{"compound": "free-standing defect-free H-phase WSe2 monolayer with one Ta adatom, at 4% biaxial tensile strain", "method": "rev-vdW-DF2 on r2SCAN+rVV10 geometries", "remark": "not checked against measurements; may not be converged", "barrier to cross the sheet from its most stable binding site [eV]": 4.52}
{"compound": "excess Li atom in non-crystalline Ni60Nb40", "system": "relaxed from the largest voids, mean over sites", "method": "PBEsol on r2SCAN geometries", "remark": "the same calculation in r2SCAN missed its lab check; a learned potential made the glass; some hops don't start from their lowest state; single hops understate the barrier to diffusion", "lowest barrier for a single hop [eV]": 1.00}
{"compound": "MoSi2", "space_group": "No. 139", "system": "Mo-Si divacancy", "method": "DFT-PBEsol", "remark": "the same calculation in r2SCAN missed its lab check on diffusion in compounds; may not be converged with the cell's size", "defect formation energy (effective), E_f^eff, for the on-stoichiometry crystal at 300 °C [eV]": 4.16}
{"compound": "isolated Co adatom on graphene under 1.5% biaxial tensile strain", "method": "DFT-PBEsol", "remark": "the same calculation in r2SCAN+rVV10 missed its lab check on barriers; functionals disagree on its spin", "lowest hopping diffusion barrier [eV]": 0.697}
{"compound": "In-Zn-O in the amorphous phase (In:Zn at. ratio 2:1)", "system": "In atom (with a share of the trapped electrons; neighbours O at 2.13, 2.27, 2.28, 2.34 and 2.43 Å; nearest metal In at 2.88 Å; 1.66 Å from the defect) at an O vacancy (charge 0; the missing O was bonded to 3 In; nearest metals In at 1.3 Å, In at 1.7 Å, In at 3.4 Å, Zn at 3.5 Å and In at 3.5 Å)", "method": "DFT (r2SCAN)", "remark": "such values missed their lab check, which had only other elements; a learned potential made the glass; the structure isn't a minimum in HSE06; it may ionize in a larger cell; includes a lasting rearrangement of the glass", "indium-115 quadrupolar coupling C_Q [MHz]": -103, "asymmetry parameter η of the electric field gradient tensor": 0.62}
{"compound": "hydrolysis of the Si–N bond in the silicon nitride cluster model Si(NH2)3-NH2 by water in aqueous solution", "system": "4 further explicit waters, in pure water, associative path", "method": "LC-ωPBE-D3(BJ)/SMD//B3LYP-D4", "remark": "this method missed its lab check; ωB97M-V's Si-N barriers are far below those from measured etch rates", "Gibbs free energy barrier at 25 °C (largest rise from the reactants or any preceding minimum) [kJ mol⁻¹]": 73.6, "per-bond log10 TST rate (rate in s⁻¹) in water alone at T = 25 °C": -0.1}
{"compound": "zircon-type ZrSiO4", "system": "vacant Si site complexed with Si-site P, charge 0, spin 1/2, about Cs symmetry", "method": "r2SCAN on HSE06 geometries", "integrated spin density summed over all O sites [electrons]": 1.02, "integrated spin density summed over all P sites [electrons]": 0.00, "integrated spin density summed over all Si sites [electrons]": 0.00, "integrated spin density summed over all Zr sites [electrons]": -0.02}
{"compound": "the reaction CH3CH2OH* → CH3CH2O* + H* on Ru(0001) precovered with 9.8 CO per nm²", "system": "1.02 nm² cell", "method": "RPBE//rev-vdW-DF2", "remark": "not checked against measurements", "ΔrE for separately adsorbed species [eV]": 0.14}